Q: What does r2SCAN+rVV10 give for K2 S3 Tl2 in C2/m, No. 12?
A: The shortest Tl–S bond length is 2.66 Å and the shortest K–S bond length is 3.14 Å.